Calculated properties

At the r²SCAN level, Ta₂HfO₆ (P4₂/mnm) shows a crystallographic density Dx of 9.74 g cm⁻³, an energy relative to competing phases of 103 meV atom⁻¹ and an atomisation energy per atom of 7.46 eV/atom.
At the r²SCAN level, HfGeBr₃Cl₃ (R3) shows a crystallographic density Dx of 4.16 g cm⁻³, an energy relative to competing phases of 58 meV atom⁻¹ and an atomisation energy per atom of 3.67 eV/atom.
At the r²SCAN level, V₃B₈ (C2/m) shows a crystallographic density Dx of 4.66 g cm⁻³, an energy relative to competing phases of 42 meV atom⁻¹, an atomisation energy per atom of 6.37 eV/atom and a N(EF) of 0.25 per eV per atom.
According to r²SCAN, Sr2CeO4 (Pnma) has a crystallographic density Dx of 5.58 g cm⁻³, an energy relative to competing phases of 113 meV atom⁻¹ and an atomisation energy per atom of 5.93 eV/atom.
At the rev-vdW-DF2 level, Bi₂Ca₅O₅ (P4/mmm) shows a crystallographic density Dx of 5.51 g cm⁻³, an energy relative to competing phases of 89 meV atom⁻¹ and a N(EF) of 0.11 per eV per atom.
According to r²SCAN, HfW₂O₈ (hafnium tungstate) (Pma2) has a crystallographic density Dx of 7.66 g cm⁻³, an energy relative to competing phases of 115 meV atom⁻¹ and an atomisation energy per atom of 6.70 eV/atom.
At the r2SCAN+U level, Pb3Mn2V2SiO12 (I41/acd) shows a crystallographic density Dx of 6.56 g cm⁻³ and an energy relative to competing phases of 14 meV atom⁻¹.
At the r²SCAN level, Y₃S₃Cl (Pm3̄m) shows a crystallographic density Dx of 4.06 g cm⁻³, an energy relative to competing phases of 350 meV atom⁻¹, an atomisation energy per atom of 5.26 eV/atom and a N(EF) of 0.25 per eV per atom.
According to r2SCAN+rVV10, ZnGaSnAs3 (P21) has a crystallographic density Dx of 5.49 g cm⁻³, an energy relative to competing phases of 17 meV atom⁻¹ and an atomisation energy per atom of 3.18 eV/atom.
According to GGA-PBEsol, Al₅CuTi₂ (Pmmm) has a crystallographic density Dx of 4.13 g cm⁻³, an energy relative to competing phases of -18 meV atom⁻¹ and a N(EF) of 0.32 per eV per atom.
At the r2SCAN+U level, Zn4MnO5 (I-4) shows a crystallographic density Dx of 5.44 g cm⁻³ and an energy relative to competing phases of 19 meV atom⁻¹.
According to r2SCAN+rVV10, Ac3GeSe2 (Immm) has a crystallographic density Dx of 7.74 g cm⁻³, an energy relative to competing phases of -16 meV atom⁻¹, an atomisation energy per atom of 5.34 eV/atom and a N(EF) of 0.30 per eV per atom.